DFT results

Crystal	Symmetry	experimental value	Functional	E_f [eV/atom]
Dy9B5S21	#146	-	r2SCAN	-1.71
ordered GaAs0.75P0.25	#215	-	r2SCAN	-0.47
AgCuSe3	C2/c	-	r2SCAN	-0.02
CsCoP	P4/nmm	-	r²SCAN+rVV10	-0.49
La10Sn3Te3	#189	-	r2SCAN	-1.09
PbAl4O7	#15	-	r2SCAN	-2.93
spinel LiCrGeO4	#74	-	r2SCAN	-2.20
LiSr2AlGe2	#72	-	r²SCAN+rVV10	-0.65
alpha-arsenic(III) telluride	-	formation enthalpy -37.7 kJ/mol (monoclinic, 298.15 K)	r²SCAN+rVV10	-0.01
InNb3N4	#221	-	PBEsol	-0.59
distrontium diborate	#14	-	r²SCANh	-3.04
FeGa	#166	-	r2SCAN	-0.10
Tl2Ag2GeTe4	#13	-	r²SCAN+rVV10	-0.05
L12 MnNi3	Pm-3m	-	r2SCAN	-0.20
SrCa5O6	C2/m	-	r²SCAN+rVV10	-3.22
YCo9Si2	#141	-	r2SCAN	-0.22
ErNiGa4	#63	-	r2SCAN	-0.56
Y-124	#65	-	r2SCAN	-1.90
Cu2CdSnTe2Se2	#5	-	r²SCAN+rVV10	-0.33
AlSiTe3	P-31m	-	optB88-vdW	-0.27
KAu3Cd4	#123	-	r2SCAN	-0.24
Na7Ti13O26	P-1	-	r2SCAN	-2.96
Sc5OsZn4	P4/mmm	-	r2SCAN	-0.45
Sr3DyRhO6	#167	-	r²SCAN+rVV10	-2.90